Simulation summary

compound; symmetry; theory; result; measured
PrPtSb; P63mc, hexagonal; r2SCAN; "density 10.20 g cm⁻³; energy above the convex hull of competing phases 11 meV per atom; Fermi-level density of states 0.26 per eV per atom"; -
TiTa5Re10N24; C2/m; PBEsol; "density 12.06 g cm⁻³; energy above the convex hull of competing phases -12 meV per atom; Fermi-level density of states 0.30 per eV per atom"; -
YCuMg3S5; Pnnm; r2SCAN; "density 3.51 g cm⁻³; energy above the convex hull of competing phases 41 meV per atom; cohesive energy (E_coh) 4.40 eV/atom"; -
Ra2Fe2GeO7; P21; r2SCAN+U; "density 6.04 g cm⁻³; energy above the convex hull of competing phases 9 meV per atom"; -
ordered Mg0.6Hg0.4Se; I-4m2, tetragonal; r2SCAN+rVV10; "density 5.31 g cm⁻³; energy above the convex hull of competing phases 29 meV per atom; cohesive energy (E_coh) 2.99 eV/atom"; -
HfTa2C3; Pmmn, orthorhombic; r2SCAN; "density 13.89 g cm⁻³; energy above the convex hull of competing phases -2 meV per atom; cohesive energy (E_coh) 8.37 eV/atom; Fermi-level density of states 0.11 per eV per atom"; -
In2CrTe4; P-3m1, trigonal; r2SCAN+rVV10; "density 5.71 g cm⁻³; energy above the convex hull of competing phases 38 meV per atom; cohesive energy (E_coh) 3.12 eV/atom; Fermi-level density of states 0.30 per eV per atom"; -
CsNi3In5; P6/mmm, hexagonal; r2SCAN+rVV10; "density 6.41 g cm⁻³; energy above the convex hull of competing phases 50 meV per atom; cohesive energy (E_coh) 3.39 eV/atom; Fermi-level density of states 0.31 per eV per atom"; -
MnBeZn4In12Sn6Sb24; P1, triclinic; r2SCAN+rVV10; "density 5.65 g cm⁻³; energy above the convex hull of competing phases 19 meV per atom; cohesive energy (E_coh) 2.91 eV/atom; Fermi-level density of states 0.00 per eV per atom"; -
GaAsO4; P-421m, tetragonal; r2SCAN+rVV10; "density 6.14 g cm⁻³; cohesive energy (E_coh) 4.60 eV/atom"; GaAsO4 (hexagonal, P3121): density = 4.2 g/cm³
ThZnAsN; R-3m, rhombohedral; r2SCAN+rVV10; "density 8.46 g cm⁻³; energy above the convex hull of competing phases 8 meV per atom; cohesive energy (E_coh) 5.31 eV/atom"; -
K4Mo2O6S2·3H2O; C2/c, monoclinic; r2SCAN; "density 2.48 g cm⁻³; energy above the convex hull of competing phases -1 meV per atom; cohesive energy (E_coh) 4.24 eV/atom"; -